Q: What does PBE+D3(BJ) give for Al5InP4As2 [#8] (remark: doubtful: it includes the strain energy of another functional's geometry)?
A: The formation energy referenced to the Cm phases of In3P2As and Al3P2As is 18.90 meV per atom.